## rhombohedral Mo2PbTl2O8 (space group R-3m)
r2SCAN+rVV10 results
net magnetization: 0.0 μB/atom

## tetragonal Zn3Pd5Mg2 (space group P4/mmm)
DFT (r2SCAN) results
net magnetization: 0.0 μB/atom

## hexagonal ZnNb2N (space group P63/mmc)
DFT-PBEsol results
net magnetization: 0.0 μB/atom

## cubic Re2Pa (space group Fd-3m)
DFT (r2SCAN) results
net magnetization: 0.0 μB/atom